We ran ωB97X-D3(BJ) on gaseous GaF2(OH)⁻ (doublet, anion of: difluoro(hydroxo)gallium) and found that its Hirshfeld spin population on the hydroxo ligand is 0.10.